Calculated properties

a single H adatom on W(100)
functional: transition-state theory on r2SCAN+rVV10
remark: this method missed its lab check on barriers; a lower route may have been missed; the slab's magnetism may be an artefact
hopping rate per path in the second easiest direction at 25 °C: 1200 s⁻¹
hopping rate per path in the second easiest direction at 100 °C: 140000 s⁻¹
hopping rate per path in the second easiest direction at 250 °C: 3.5e+07 s⁻¹
hopping rate per path in the second easiest direction at 400 °C: 7.6e+08 s⁻¹